Calculations on gaseous AlH(OEt) (name: ethoxohydridoaluminium) with binary-encounter-Bethe (BEB) theory on G0W0 levels//ωB97X-D3(BJ) (remark: this method missed its lab check) yield a maximum total ionisation cross section by electron impact of 11.3 Å².
With binary-encounter-Bethe (BEB) theory on G0W0 levels//ωB97X-D3(BJ), we obtain for gaseous SiEt2 (name: diethylsilicon) (remark: this method missed its lab check) a maximum total ionisation cross section by electron impact of 16.4 Å².